compound & symmetry & system & theory & remark & surface energy [J/m²] & experiment \\
\hline
(110)-oriented Y$_{2}$RuNi surface & P4/mmm & 9.5 Å thick film & PBEsol & - & 1.54 & - \\
(10$\bar{1}$0)-oriented fcc Au surface & - & 11.1 Å thick film & HSE06 & doubtful: it includes the strain energy of another functional's geometry & 0.93 & Au (Fm-3m): mean surface energy = 1.4 J/m² (solid-vapor) \\
(11$\bar{2}$0)-oriented SrGaSi surface & P$\bar{6}$m2 & 22.9 Å thick film & PBEsol & - & 0.89 & - \\
Mn2Co3Ge & P-3m1 & (10-10) surface, 3.5 Å film & PBEsol & - & 2.69 & - \\
(100)-oriented Sc$_{6}$Zr$_{2}$O surface & C2/m & 17.4 Å thick film & LDA & doubtful: it includes the strain energy of another functional's geometry & 1.48 & - \\
(11$\bar{2}$0)-oriented La$_{3}$ZnIn$_{2}$ surface & P$\bar{3}$m1 & 8.1 Å thick film & HISS & doubtful: it includes the strain energy of another functional's geometry & 0.88 & - \\
(110)-oriented ordered HgSe$_{0.5}$Te$_{0.5}$ surface & I$\bar{4}$2d & 4.5 Å thick film & WC & doubtful: it includes the strain energy of another functional's geometry & 0.21 & - \\
(100)-oriented PdAg$_{8}$ surface & I4/mmm & 8.6 Å thick film & r2SCAN+SOC & doubtful: it includes the strain energy of another functional's geometry & 1.13 & - \\
(110)-oriented Hf$_{2}$ZrC$_{3}$ surface & I4/mmm & 4.6 Å thick film & r2SCAN & - & 1.89 & - \\
(100)-oriented ZrPd$_{3}$ surface & I4/mmm & 4.0 Å thick film & SOGGA & - & 2.26 & - \\
(100)-oriented In$_{5}$Sn$_{6}$ surface & C2/m & 9.1 Å thick film & PBEsol & - & 0.47 & - \\
(100)-oriented Sb$_{2}$OS$_{2}$ surface & Cmc2$_{1}$ & 5.8 Å thick film & rVV10 & doubtful: it includes the strain energy of another functional's geometry & 0.60 & - \\
(110)-oriented LiHTe surface & Pmc2$_{1}$ & 3.7 Å thick film & r2SCAN+D4 & doubtful: it includes the strain energy of another functional's geometry & 0.21 & - \\
(11$\bar{2}$0)-oriented Hg$_{2}$Zn$_{2}$SeTe$_{3}$ surface & P3m1 & 10.9 Å thick film & PET-OMAD-S (machine-learned potential) & - & 0.18 & - \\
MgNi2Al & Fm-3m & (110) surface, 4.1 Å film & EAM (force field) & - & 0.66 & - \\
(010)-oriented GaAl$_{2}$Sb$_{3}$ surface & Cc & 6.5 Å thick film & r2SCAN+D4 & doubtful: it includes the strain energy of another functional's geometry & 0.72 & - \\